We ran r2SCAN0 on B5AlN4As2 (space group R3) and found that its strong-absorption edge at α = 10 × 10⁴ cm⁻¹ is 4.776 eV, its reflectivity R(λ = 589 nm) is 18.55 %, its n(589 nm) is 2.513, its Im(ñ) at 589 nm is 0.000, its n(193 nm) is 2.974 and its Im(ñ) at 193 nm is 0.917.
We ran PBE0 on CoPS (space group P21/c) and found that its strong-absorption edge at α = 10 × 10⁴ cm⁻¹ is 2.875 eV, its reflectivity R(λ = 589 nm) is 35.73 %, its n(589 nm) is 3.971, its Im(ñ) at 589 nm is 0.000, its n(193 nm) is 2.249 and its Im(ñ) at 193 nm is 2.229.
We ran RS-DDH on Ba2Sc2O5 (space group Pbam) (under 8 GPa pressure) and found that its strong-absorption edge at α = 10 × 10⁴ cm⁻¹ is 6.205 eV, its reflectivity R(λ = 589 nm) is 10.80 %, its n(589 nm) is 1.979, its Im(ñ) at 589 nm is 0.000, its n(193 nm) is 2.537 and its Im(ñ) at 193 nm is 0.209.
We ran DFT (r2SCAN) on Cu2C2N2TeSe (space group P3m1) and found that its strong-absorption edge at α = 10 × 10⁴ cm⁻¹ is 3.052 eV, its reflectivity R(λ = 589 nm) is 18.27 %, its n(589 nm) is 2.489, its Im(ñ) at 589 nm is 0.091, its n(193 nm) is 1.794 and its Im(ñ) at 193 nm is 0.759.
When tetragonal strontium tin oxide (space group I4/mcm) (-3.6% [110] uniaxial strain, lateral dimensions fixed) is calculated with DFT (PBEsol), the strong-absorption edge at α = 10 × 10⁴ cm⁻¹ is 3.669 eV, the reflectivity R(λ = 589 nm) is 13.99 %, the n(589 nm) is 2.195, the Im(ñ) at 589 nm is 0.000, the n(193 nm) is 2.618 and the Im(ñ) at 193 nm is 0.684.
When Zn3Se2Te (space group I-4m2) (+3% uniaxial deformation along [100]) is calculated with DFT (r2SCAN), the strong-absorption edge at α = 10 × 10⁴ cm⁻¹ is 2.939 eV, the reflectivity R(λ = 589 nm) is 23.68 %, the n(589 nm) is 2.885, the Im(ñ) at 589 nm is 0.169, the n(193 nm) is 1.832 and the Im(ñ) at 193 nm is 2.121.
Experimentally, MoS2 (hexagonal, P63/mmc) has a refractive index of 4.7 (at 589 nm, single value for anisotropic crystal). We ran rev-vdW-DF2 on MoS2 (molybdenum(IV) sulfide) (space group P-6m2) and found that its strong-absorption edge at α = 10 × 10⁴ cm⁻¹ is 1.886 eV, its reflectivity R(λ = 589 nm) is 39.95 %, its n(589 nm) is 4.365, its Im(ñ) at 589 nm is 0.539, its n(193 nm) is 1.516 and its Im(ñ) at 193 nm is 2.354.
When PbMg2Cl6 (space group P-31m) is calculated with LAK, the strong-absorption edge at α = 10 × 10⁴ cm⁻¹ is 5.009 eV, the reflectivity R(λ = 589 nm) is 9.323 %, the n(589 nm) is 1.879, the Im(ñ) at 589 nm is 0.000, the n(193 nm) is 1.831 and the Im(ñ) at 193 nm is 1.363.
When Cs2PdHgBr6 (space group I4/mmm) is calculated with DFT-LDA, the strong-absorption edge at α = 10 × 10⁴ cm⁻¹ is 1.633 eV, the reflectivity R(λ = 589 nm) is 23.76 %, the n(589 nm) is 2.690, the Im(ñ) at 589 nm is 0.704, the n(193 nm) is 1.970 and the Im(ñ) at 193 nm is 0.727.
We ran r2SCAN+D3(BJ) on LuGaCl6 (space group C2) (in the InGaCl6 lattice) and found that its strong-absorption edge at α = 10 × 10⁴ cm⁻¹ is 4.486 eV, its reflectivity R(λ = 589 nm) is 10.10 %, its n(589 nm) is 1.932, its Im(ñ) at 589 nm is 0.000, its n(193 nm) is 2.599 and its Im(ñ) at 193 nm is 0.349.
We ran DFT (r2SCAN) on Ag2CdSnTe4 (space group I-42m) (-2% uniaxial deformation along [001]) and found that its strong-absorption edge at α = 10 × 10⁴ cm⁻¹ is 1.166 eV, its reflectivity R(λ = 589 nm) is 25.04 %, its n(589 nm) is 2.812, its Im(ñ) at 589 nm is 0.688, its n(193 nm) is 1.494 and its Im(ñ) at 193 nm is 2.095.
We ran DFT (PBEsol) on Li2SrGeSe4 (space group I-42m) (at 1 GPa) and found that its strong-absorption edge at α = 10 × 10⁴ cm⁻¹ is 2.737 eV, its reflectivity R(λ = 589 nm) is 25.24 %, its n(589 nm) is 3.019, its Im(ñ) at 589 nm is 0.026, its n(193 nm) is 1.989 and its Im(ñ) at 193 nm is 2.039.
We ran DFT (PBEsol) on InGa2AlSb4 (space group Aem2) and found that its strong-absorption edge at α = 10 × 10⁴ cm⁻¹ is 1.370 eV, its reflectivity R(λ = 589 nm) is 45.43 %, its n(589 nm) is 4.210, its Im(ñ) at 589 nm is 1.928, its n(193 nm) is 0.714 and its Im(ñ) at 193 nm is 2.105.
We ran DFT (r2SCAN) on BaSn2O3 (space group C2/c) (at 2 GPa) and found that its strong-absorption edge at α = 10 × 10⁴ cm⁻¹ is 2.267 eV, its reflectivity R(λ = 589 nm) is 23.24 %, its n(589 nm) is 2.775, its Im(ñ) at 589 nm is 0.457, its n(193 nm) is 1.729 and its Im(ñ) at 193 nm is 1.182.
We ran optPBE-vdW on Bi2S3 (bismuth trisulfide) (space group P21/m) and found that its strong-absorption edge at α = 10 × 10⁴ cm⁻¹ is 1.976 eV, its reflectivity R(λ = 589 nm) is 42.04 %, its n(589 nm) is 4.604, its Im(ñ) at 589 nm is 0.609, its n(193 nm) is 0.982 and its Im(ñ) at 193 nm is 1.538.
We ran DFT (r2SCAN) on KBiHf2O6 (space group R3) and found that its strong-absorption edge at α = 10 × 10⁴ cm⁻¹ is 4.387 eV, its reflectivity R(λ = 589 nm) is 14.46 %, its n(589 nm) is 2.227, its Im(ñ) at 589 nm is 0.000, its n(193 nm) is 2.597 and its Im(ñ) at 193 nm is 1.421.
When Cs2AgRhF6 (space group Fm-3m) is calculated with hybrid DFT (HSE06), the strong-absorption edge at α = 10 × 10⁴ cm⁻¹ is 4.932 eV, the reflectivity R(λ = 589 nm) is 5.814 %, the n(589 nm) is 1.635, the Im(ñ) at 589 nm is 0.000, the n(193 nm) is 1.529 and the Im(ñ) at 193 nm is 0.048.
When SrBi2O6 (space group P-31m) (+3% [11-20] uniaxial strain, lateral dimensions fixed) is calculated with hybrid DFT (HSE06), the strong-absorption edge at α = 10 × 10⁴ cm⁻¹ is 3.239 eV, the reflectivity R(λ = 589 nm) is 13.09 %, the n(589 nm) is 2.134, the Im(ñ) at 589 nm is 0.000, the n(193 nm) is 1.893 and the Im(ñ) at 193 nm is 0.499.
We ran DFT (PBEsol) on Cs2TlRhF6 (space group Fm-3m) and found that its strong-absorption edge at α = 10 × 10⁴ cm⁻¹ is 3.148 eV, its reflectivity R(λ = 589 nm) is 11.22 %, its n(589 nm) is 2.007, its Im(ñ) at 589 nm is 0.027, its n(193 nm) is 1.952 and its Im(ñ) at 193 nm is 1.078.
When Yb4As2O (space group I4/mmm) is calculated with r2SCAN+D4, the strong-absorption edge at α = 10 × 10⁴ cm⁻¹ is 2.393 eV, the reflectivity R(λ = 589 nm) is 27.26 %, the n(589 nm) is 3.155, the Im(ñ) at 589 nm is 0.293, the n(193 nm) is 1.670 and the Im(ñ) at 193 nm is 1.627.
When CdAs2 (space group I4122) is calculated with DFT (r2SCAN), the strong-absorption edge at α = 10 × 10⁴ cm⁻¹ is 1.854 eV, the reflectivity R(λ = 589 nm) is 43.52 %, the n(589 nm) is 4.711, the Im(ñ) at 589 nm is 0.863, the n(193 nm) is 1.254 and the Im(ñ) at 193 nm is 2.249.
We ran evGW0@r2SCAN on Ti4Co3IrAs4 (space group P-43m) and found that its strong-absorption edge at α = 10 × 10⁴ cm⁻¹ is 2.713 eV, its reflectivity R(λ = 589 nm) is 41.42 %, its n(589 nm) is 4.611, its Im(ñ) at 589 nm is 0.003, its n(193 nm) is 1.982 and its Im(ñ) at 193 nm is 2.214.
When SrAsH (space group R3m) is calculated with r2SCAN-L, the strong-absorption edge at α = 10 × 10⁴ cm⁻¹ is 2.074 eV, the reflectivity R(λ = 589 nm) is 29.74 %, the n(589 nm) is 3.311, the Im(ñ) at 589 nm is 0.516, the n(193 nm) is 1.752 and the Im(ñ) at 193 nm is 1.782.
We ran hybrid DFT (HSE06) on B6NP5 (space group Pmm2) (+3% biaxial strain in the (001) plane) and found that its strong-absorption edge at α = 10 × 10⁴ cm⁻¹ is 4.379 eV, its reflectivity R(λ = 589 nm) is 23.54 %, its n(589 nm) is 2.885, its Im(ñ) at 589 nm is 0.015, its n(193 nm) is 4.243 and its Im(ñ) at 193 nm is 1.590.
When AuS2TaO7 (space group Cmcm) is calculated with r2SCAN+D3(BJ), the strong-absorption edge at α = 10 × 10⁴ cm⁻¹ is 3.948 eV, the reflectivity R(λ = 589 nm) is 14.21 %, the n(589 nm) is 2.210, the Im(ñ) at 589 nm is 0.017, the n(193 nm) is 1.744 and the Im(ñ) at 193 nm is 1.291.
When Ca2As2O7 (dicalcium diarsenate) (space group P-1) is calculated with DFT (PBEsol), the strong-absorption edge at α = 10 × 10⁴ cm⁻¹ is 4.472 eV, the reflectivity R(λ = 589 nm) is 9.427 %, the n(589 nm) is 1.886, the Im(ñ) at 589 nm is 0.000, the n(193 nm) is 1.944 and the Im(ñ) at 193 nm is 0.543.
When Cu2MoSe4 (space group I-42m) (+2.4% shear, axes [100] and [001]) is calculated with rev-vdW-DF2, the strong-absorption edge at α = 10 × 10⁴ cm⁻¹ is 1.446 eV, the reflectivity R(λ = 589 nm) is 40.03 %, the n(589 nm) is 3.784, the Im(ñ) at 589 nm is 1.535, the n(193 nm) is 2.125 and the Im(ñ) at 193 nm is 1.446.
We ran rev-vdW-DF2 on InSiTe3 (space group P-31m) and found that its strong-absorption edge at α = 10 × 10⁴ cm⁻¹ is 1.176 eV, its reflectivity R(λ = 589 nm) is 42.30 %, its n(589 nm) is 3.774, its Im(ñ) at 589 nm is 1.837, its n(193 nm) is 0.965 and its Im(ñ) at 193 nm is 2.317.
We ran r2SCAN50 on KBa2O6I (space group R-3) and found that its strong-absorption edge at α = 10 × 10⁴ cm⁻¹ is 9.555 eV, its reflectivity R(λ = 589 nm) is 6.073 %, its n(589 nm) is 1.654, its Im(ñ) at 589 nm is 0.000, its n(193 nm) is 1.757 and its Im(ñ) at 193 nm is 0.000.
We ran DFT (r2SCAN) on VCoNiSi3 (space group R3m) and found that its strong-absorption edge at α = 10 × 10⁴ cm⁻¹ is 1.235 eV, its reflectivity R(λ = 589 nm) is 49.93 %, its n(589 nm) is 4.693, its Im(ñ) at 589 nm is 2.255, its n(193 nm) is 1.796 and its Im(ñ) at 193 nm is 2.593.
When SrLaBiZrO6 (space group R3) is calculated with vdW-DF2, the strong-absorption edge at α = 10 × 10⁴ cm⁻¹ is 3.736 eV, the reflectivity R(λ = 589 nm) is 16.42 %, the n(589 nm) is 2.363, the Im(ñ) at 589 nm is 0.000, the n(193 nm) is 1.745 and the Im(ñ) at 193 nm is 1.396.
When AlB2N3 (space group P63mc) is calculated with sX-LDA, the strong-absorption edge at α = 10 × 10⁴ cm⁻¹ is 6.708 eV, the reflectivity R(λ = 589 nm) is 12.68 %, the n(589 nm) is 2.106, the Im(ñ) at 589 nm is 0.000, the n(193 nm) is 2.617 and the Im(ñ) at 193 nm is 0.010.